| Compound | Case | Method | Remark | Result |
|---|---|---|---|---|
| Br/NiSi(010) (coverage 7.1 atoms nm⁻², clean starting surface, Pnma cell with b shortest) | removal of one surface atom as SiBr4(g), lateral cell area of 1.13 nm² | RPBE//r²SCAN+rVV10 | not checked against measurements; a rebuilt layer, which a real surface needn't reach; an upper bound; the starting surface has a lower form | energy cost of removal at the easiest site found, with any ligands abstracted from the surface 0.50 eV |
| BPSG with an atomic ratio B:P:Si = 3:2:14 (modeled as Si₂₈B₆P₄O₇₅) | reaction P-O + H2O → P-OH + H-O of one molecule with one P-O bond, at a representative 1.57 Å P–O bond, attacked P coordinated by 4 O, leaving O by 1 P and 1 Si, P–O–Si angle 127° | rev-vdW-DF2 on r²SCAN+rVV10 geometries | the same calculation in r2SCAN+rVV10 missed its lab check on reaction energies; the glass is a bond-switching model | net reaction energy E_rxn (reference: molecule in vacuum and empty glass matrix, negative values favorable) -0.21 eV |
| a-InGaZnO₄ | nearest metal to an H on metal at interstitial H (charge -1) | LAK ΔSCF on r²SCAN geometries | not checked against measurements; a learned potential made the glass; some sites include a lasting rearrangement of the glass; most sites probably have a lower form | 1σ spread of the In 3d core-level binding-energy shift over 16 sites where that atom is In 0.23 eV; 1σ spread of the Zn 2p core-level binding-energy shift over 30 sites where that atom is Zn 0.25 eV |
| amorphous SiO₂ with one added V atom | charge state q = 0, lowest-energy site per supercell, averaged over supercells | DD-PBE0 on r²SCAN geometries | not checked against measurements; a learned potential made the glass | solution energy relative to an isolated V atom -1.55 eV |
| unimolecular decomposition of GaFCl₂(g) to GaFCl(g) and Cl(g) | - | CCSD(T)//ωB97X-D3(BJ) | not checked against measurements | energy required to break the bond at T = 0 K 4.17 eV |
| short-circuited capacitor of (100)-oriented tetragonal ZrO₂ (space group P42/nmc) with (110)-oriented molybdenum electrodes | 8 cation planes thick, clamped to the polar phase's lattice, pseudocubic indices, fourfold axis in the plane along the polar phase's long axis, bcc Mo strained to fit the film, abrupt single-domain model, at the narrower of its two interfaces | r²SCAN+rVV10 | not checked against measurements | vertical distance between the outermost film cations and the electrode's surface plane 2.65 Å; Δz_buckling (first electrode layer) 0.28 Å; electrode Bader charge (half nearest the interface) 2.13 e/nm²; ⟨q_Bader⟩ of the film's outermost O atoms -1.26 e; max. height of film O above the film's terminating cation layer 1.30 Å |
| Al–ligand bond breaking on Al-terminated Al₃Ti(110) (Al(N(CH₃)₂)(CH₃)* → Al(N(CH₃)₂)* + CH₃*) | - | optB88-vdW//rev-vdW-DF2 | this method puts whole depositions too far uphill | reaction energy with each species adsorbed separately 0.97 eV |
| ML SnTe (structure type: SnS) | +2% armchair strain, transverse lattice parameter fixed, optimized from a polar starting geometry | PBEsol | not checked against measurements | armchair lattice constant 4.563 Å; lattice constant along the zigzag direction 4.473 Å; thickness measured from the bottom atomic plane to the top atomic plane 3.11 Å; off-centre shift of the cations in the armchair direction 0.108 Å; in-plane dipole moment per unit area (2D polarization) 119 pC/m; metal-ion effective charge averaged over its polar off-centering 7.0 e |